Simulation summary

Within PBEsol, Fe3Co2Pt (P4/mmm) (ε_biax = -1.5% in the (001) plane) is found to have a magnetic moment of 1.91 μB/atom. W3Mn (R-3m) was studied in PBEsol, where its magnetic moment equals 0.30 μB/atom.